First-principles data

HSE06 predicts that Al₂HgSe₂ in P6̄m2, No. 187 has a calculated band gap of 1.77 eV. r2SCAN+rVV10 gives Cs2Ba14Ti2O17 in P4/nmm a calculated band gap of 0.00 eV. HSEsol predicts that alpha-B2O3 in P3121 has a calculated band gap of 8.44 eV. As measured, B2O3 (P3121) has a band gap of 9.0 eV (α, hexagonal). LDA predicts that Au₃Tm in I4/mmm, No. 139 (remark: 4f levels left out) has a calculated band gap of 0.00 eV. r2SCANh gives Ca₂₃O₃₂PdSn₄ in Cmmm, No. 65 a calculated band gap of 1.32 eV. GW (G0W0 from r2SCAN) predicts that GeSi4H2 in P-3m1 (start: r²SCAN) has a calculated band gap of 1.65 eV. HSE06 predicts that ZnGe2S2Br2 in Pm has a calculated band gap of 1.60 eV. HSE06 predicts that BaCu₂S₄Ti in P222₁, No. 17 has a calculated band gap of 2.20 eV. HSE06 predicts that MgNiO₁₀SnTi₃ in P1̄, No. 2 has a calculated band gap of 4.12 eV. r2SCANh predicts that BaGe₂Ru₂ in I4/mmm, No. 139 has a calculated band gap of 0.00 eV. HSE06 predicts that Br₂Ge in Pnma, No. 62 has a calculated band gap of 1.92 eV. HSE06 gives Bi₃Cs₁₂CuO₁₁ in P1, No. 1 a calculated band gap of 2.58 eV.